[MS2] WC-type molybdenum monocarbide, (10-10) biaxial strain, ε = +1%: cell volume per atom = 10.5 A^3/atom
[r2SCAN] Ga2GeSe (I-42d), external pressure of 4 GPa: lowest optical phonon frequency at Γ (imaginary shown as negative) = 64.20 cm⁻¹
[HSE06] ordered Zr0.2Ti0.8C (I4/m): density of states within about 0.2 eV of the Fermi energy = 0.101 states/eV per atom
[r2SCAN] GaAlK2Se4 (I-4): calculated bandgap = 2.84 eV